Calculated properties

r²SCAN+rVV10 gives RbAgZnCl<sub>4</sub> [No. 11] a field gradient Vzz (Zn) of 2.09 ×10²¹ V/m², a field gradient's asymmetry (Zn) of 0.84, a quadrupole coupling size (Zn) of 6.16 MHz and a highest NQR line (Zn) of 1.67 MHz.
r²SCAN+rVV10 gives BaGdAgTe<sub>2</sub>Se [No. 63] a field gradient Vzz (Se) of 8.34 ×10²¹ V/m² and a field gradient's asymmetry (Se) of 0.96.
r²SCAN gives Ca2ZrPt4Ga3 [P-4m2] a field gradient Vzz (Ca) of 1.14 ×10²¹ V/m², a field gradient's asymmetry (Ca) of 0.23, a quadrupole coupling size (Ca) of 1.12 MHz, a highest NQR line (Ca) of 0.239 MHz, a field gradient Vzz (Zr) of 4.31 ×10²¹ V/m² and a field gradient's asymmetry (Zr) of 0.00.
r²SCAN gives Rh<sub>6</sub>Al<sub>5</sub>Si [No. 71] a field gradient Vzz (Si) of -0.59 ×10²¹ V/m² and a field gradient's asymmetry (Si) of 0.27.
r²SCAN gives ZnIn<sub>2</sub>O<sub>4</sub> [No. 62] a field gradient Vzz (Zn) of 19.6 ×10²¹ V/m², a field gradient's asymmetry (Zn) of 0.49, a quadrupole coupling size (Zn) of 57.7 MHz and a highest NQR line (Zn) of 16.6 MHz.
r²SCAN predicts that SrPd<sub>2</sub>P<sub>3</sub> [No. 14] has a field gradient Vzz (Sr) of -8.94 ×10²¹ V/m², a field gradient's asymmetry (Sr) of 0.45, a quadrupole coupling size (Sr) of 65.9 MHz and a highest NQR line (Sr) of 10.8 MHz.
r²SCAN gives Na<sub>2</sub>BaMg(PO<sub>4</sub>)<sub>2</sub> [No. 147] a field gradient Vzz (P) of -1.82 ×10²¹ V/m² and a field gradient's asymmetry (P) of 0.00.
r²SCAN gives Y<sub>2</sub>Mg<sub>5</sub> [No. 72] a field gradient Vzz (Y) of 3.45 ×10²¹ V/m² and a field gradient's asymmetry (Y) of 0.40.
r²SCAN gives Sr<sub>5</sub>Ag<sub>2</sub>Sn [No. 140] a field gradient Vzz (Ag) of -3.89 ×10²¹ V/m², a field gradient's asymmetry (Ag) of 0.38, a field gradient Vzz (Sn) of 1.91 ×10²¹ V/m² and a field gradient's asymmetry (Sn) of 0.00.
r²SCAN+rVV10 predicts that Ruddlesden–Popper Cs<sub>2</sub>SnI<sub>4</sub> has a field gradient Vzz (Cs) of -1.90 ×10²¹ V/m², a field gradient's asymmetry (Cs) of 0.00, a quadrupole coupling size (Cs) of 0.157 MHz, a highest NQR line (Cs) of 0.034 MHz, a field gradient Vzz (Sn) of 1.74 ×10²¹ V/m² and a field gradient's asymmetry (Sn) of 0.00.
r²SCAN predicts that ScPt5Ge [P4/mmm] has a field gradient Vzz (Sc) of -0.59 ×10²¹ V/m², a field gradient's asymmetry (Sc) of 0.00, a quadrupole coupling size (Sc) of 3.16 MHz, a highest NQR line (Sc) of 0.678 MHz, a field gradient Vzz (Ge) of 2.14 ×10²¹ V/m² and a field gradient's asymmetry (Ge) of 0.00.
r²SCAN predicts that TiRh [P4/mmm] has a field gradient Vzz (Ti) of -0.34 ×10²¹ V/m², a field gradient's asymmetry (Ti) of 0.00, a quadrupole coupling size (Ti) of 2.06 MHz, a highest NQR line (Ti) of 0.441 MHz, a field gradient Vzz (Rh) of 3.63 ×10²¹ V/m² and a field gradient's asymmetry (Rh) of 0.00.
r²SCAN predicts that ordered IrIn<sub>0.2</sub>Ga<sub>0.8</sub> [No. 123] has a field gradient Vzz (In) of -5.75 ×10²¹ V/m², a field gradient's asymmetry (In) of 0.00, a quadrupole coupling size (In) of 107 MHz and a highest NQR line (In) of 17.9 MHz.
r²SCAN+rVV10 gives Ag<sub>2</sub>ZnSiTe<sub>4</sub> [No. 82] a field gradient Vzz (Te) of 40.5 ×10²¹ V/m² and a field gradient's asymmetry (Te) of 0.36.
r²SCAN predicts that Li3YSe3 [R-3] has a field gradient Vzz (Li) of -0.03 ×10²¹ V/m², a field gradient's asymmetry (Li) of 0.47, a quadrupole coupling size (Li) of 0.029 MHz, a highest NQR line (Li) of 0.015 MHz, a field gradient Vzz (Y) of -0.68 ×10²¹ V/m² and a field gradient's asymmetry (Y) of 0.00.
r²SCAN+rVV10 predicts that Cs2Li2CaI6 [C2/m] has a field gradient Vzz (Cs) of -1.28 ×10²¹ V/m², a field gradient's asymmetry (Cs) of 0.39, a quadrupole coupling size (Cs) of 0.106 MHz, a highest NQR line (Cs) of 0.022 MHz, a field gradient Vzz (Li) of 0.21 ×10²¹ V/m² and a field gradient's asymmetry (Li) of 0.01.